* Li4Pt2AlPb (space group #122): r2SCAN mass per unit volume 8.93 g/cc, cohesive energy (E_coh) 3.64 eV atom⁻¹, electronic DOS g(E_F) 0.34 per eV per atom
* Mn2VO5 (space group #15): PBE+U mass per unit volume 3.87 g/cc
* Cs6AuSbTe (space group P-6): r2SCAN+rVV10 mass per unit volume 4.57 g/cc, energy relative to the most stable decomposition products 33 meV per atom, cohesive energy (E_coh) 2.25 eV atom⁻¹
* K2Ni4GeP3 (space group #6): r2SCAN+rVV10 mass per unit volume 4.17 g/cc, cohesive energy (E_coh) 4.12 eV atom⁻¹, electronic DOS g(E_F) 0.277 per eV per atom
* CeSi2 (space group I41/amd): PBE mass per unit volume 5.47 g/cc, energy relative to the most stable decomposition products -55 meV per atom, cohesive energy (E_coh) 5.15 eV atom⁻¹, electronic DOS g(E_F) 1.65 per eV per atom; vs observed: density = 5.31 g/cm³ (body-centred tetragonal)
* CsGaCl4 (space group #82): optB86b-vdW mass per unit volume 3.21 g/cc, energy relative to the most stable decomposition products -69 meV per atom
* Li3YI6 (space group #5): r2SCAN+rVV10 mass per unit volume 4.40 g/cc, energy relative to the most stable decomposition products 3 meV per atom, cohesive energy (E_coh) 3.26 eV atom⁻¹
* MnS2 (space group Pnnm): r2SCAN+rVV10 mass per unit volume 3.56 g/cc, energy relative to the most stable decomposition products 88 meV per atom, cohesive energy (E_coh) 3.91 eV atom⁻¹, electronic DOS g(E_F) 0.03 per eV per atom; vs observed: MnS2 (pyrite type (C2), Pa-3): density = 3.465 g/cm³
* Zn2Al2TaN5 (space group #36): r2SCAN mass per unit volume 6.20 g/cc, energy relative to the most stable decomposition products 29 meV per atom, cohesive energy (E_coh) 5.24 eV atom⁻¹
* Tl3Fe3O3(BO3)2 (space group #150): r2SCAN mass per unit volume 6.72 g/cc, energy relative to the most stable decomposition products 96 meV per atom, cohesive energy (E_coh) 5.07 eV atom⁻¹
* Th6GaGe2 (space group I4/mcm): r2SCAN mass per unit volume 10.59 g/cc, energy relative to the most stable decomposition products 0 meV per atom, cohesive energy (E_coh) 5.70 eV atom⁻¹, electronic DOS g(E_F) 0.75 per eV per atom
* Sc3UN4 (space group I4/mmm): r2SCAN mass per unit volume 7.26 g/cc, energy relative to the most stable decomposition products 47 meV per atom, cohesive energy (E_coh) 6.55 eV atom⁻¹, electronic DOS g(E_F) 0.45 per eV per atom
* K4VBr6 (space group Im-3m): r2SCAN+U mass per unit volume 2.84 g/cc, energy relative to the most stable decomposition products 39 meV per atom
* KMn4AsTe3 (space group #63): r2SCAN+rVV10 mass per unit volume 4.38 g/cc, energy relative to the most stable decomposition products 36 meV per atom, cohesive energy (E_coh) 3.46 eV atom⁻¹
* ordered W0.5Mo0.5Te2 (space group #187): r2SCAN mass per unit volume 8.10 g/cc, energy relative to the most stable decomposition products 18 meV per atom
* NaNiO3 (space group #10): r2SCAN+U mass per unit volume 3.39 g/cc, electronic DOS g(E_F) 0.429 per eV per atom